At the the RPA on the spins' coupling (on r2SCAN+U's orbitals) level, BiNaO6Tc2 in Pmn2_1 shows an energy of antiparallel relative to parallel spins in the random phase approximation of -222 meV per magnetic atom and a RPA superexchange coupling across one anion of -37.0 meV.